First-principles data

Compound & Symmetry & Case & Method & Remark & Substitution energy [eV] \\
\hline
TiV5Sn2 & P-4m2 & Ta on the Ti site, substitution level 1/4 & r²SCAN+SOC & - & 0.3 \\
RbGaBiH & P3m1 & Se on the Bi site, substitution level 1/9 & HSE06 & doubtful: it includes the strain energy of another functional's geometry & -0.4 \\
AgBC4N4 & P-43m & Ga on the N site, substitution level 1/16 & LDA & doubtful: it includes the strain energy of another functional's geometry & 4.5 \\
Mg3Au & P63cm & Cu substituting for Au, 1 in 6 & PBEsol & - & 1.5 \\
MgAl2Se4 & P-42m & P on the Se site, substitution level 1/16 & HSE06 & - & 2.1 \\
Cu2Al2STe3 & C2 & Sb on the S site, substitution level 1/4 & r²SCAN+D4 & doubtful: it includes the strain energy of another functional's geometry & 2.4 \\
Zn2HfO4 & Imma & Cd on the Zn site (4-fold site), substitution level 1/8 & PBEsol & - & 0.8 \\
Zn2WO4 & C2/c & Ag on the Zn site, substitution level 1/8 & SCAN+rVV10 & doubtful: it includes the strain energy of another functional's geometry & 1.1 \\